Simulation summary

Calculations on an isolated sheet of TaPtS₄ with r²SCAN yield a max. Γ phonon freq. (computed cell) of 355.4 cm^-1.